First-principles data

DFT (r2SCAN) gives an In atom (bonded to 4 O and 1 H; to 6 O without the defect; 1.85 Å from the defect) at interstitial H (charge -1; as H on metal; nearest metals Zn at 1.8 Å, In at 1.8 Å, In at 2.6 Å, In at 3.2 Å and Ga at 3.3 Å) in amorphous InGaZnO4 (remark: such values missed their lab check, which had only other elements; a learned potential made the glass; usually not the lowest form at this charge; includes a lasting rearrangement of the glass) a C_Q (e²qQ/h) of ¹¹⁵In of 148 MHz and a η_Q of 0.85.